Calculated properties

According to HSE06-D3(BJ)//r²SCAN+rVV10, the etch step (*O)2Si(OH)2 + H2O(g) → (*O)Si(OH)3 + *OH (H2O breaking the Si-O back bond, with a neighbouring group of the surface as the proton's relay) on amorphous SiO2 slab with an areal density of 4.1 OH per nm² (initial Si site coordination: 4 O at 1.60/1.63/1.64/1.64 Å, A_cell = 1.45 nm²) (remark: r2SCAN+rVV10 missed its lab check on barriers; a higher saddle may lie on the way; one patch of a glass that a learned potential made; one site of one small amorphous model; the surface is metastable, as it has a lower form) has an activation energy from the adsorbed state of 2.36 eV, a transition-state energy vs. reactants at infinite separation of 1.71 eV and an energy barrier for the back reaction of 1.85 eV.

At the rev-vdW-DF2//r²SCAN+rVV10 level, the etch step (*Si)2SiCl2 + F2(g) → (*Si)SiCl2F + *SiF (F2 breaking the Si-Si back bond; once the site has reacted with 1 Cl2) on Si(111) terminated with one Cl per outermost Si atom (simulation cell with a 1.15 nm² cross-section parallel to the surface) (remark: r2SCAN+rVV10 missed its lab check on barriers; a lower path may exist; a structure isn't fully relaxed; an adsorbed atom starts beneath the surface; includes the strain of a crowded layer) shows an activation energy from the adsorbed state of 0.40 eV, a transition-state energy vs. reactants at infinite separation of 0.29 eV and a max_(i<j) (Ej − Ei) along the reaction path of 0.40 eV.